Ag8Au3 in C2/m was studied in r2SCAN+rVV10, where its net magnetic moment equals 0.0 μB/atom.